An In atom (bonded to 6 O; 3.75 Å from the defect) at an O vacancy (charge 0; the missing O was bonded to 3 In and 1 Ga; nearest metals Ga at 1.8 Å, In at 2.0 Å, In at 2.3 Å, In at 2.6 Å and Ga at 3.6 Å) in non-crystalline InGaZnO4 was studied in DFT-r2SCAN (remark: not checked against measurements; a learned potential made the glass; it may ionize in a larger cell; with the core hole its sign may differ), where its ΔEB(In 1s, initial state) with respect to the pristine-film In average equals -0.10 eV and its In 1s binding energy shift in the initial-state approximation, relative to the same atom without the defect equals -0.02 eV.